With HSE06 on r2SCAN geometries, we obtain for an O atom (bonded to 1 Ga and 3 Zn; 3.97 Å from the defect) at interstitial H (charge -1; as H on metal; nearest metals Zn at 1.8 Å, In at 1.9 Å, Zn at 2.5 Å, In at 3.4 Å and Zn at 3.5 Å) in amorphous InGaZnO4 (cooled at 3 K/ps) (remark: such values missed their lab check; a learned potential made the glass; usually not the lowest form at this charge; includes a lasting rearrangement of the glass) a ¹⁷O quadrupolar coupling constant C_Q of 2.26 MHz.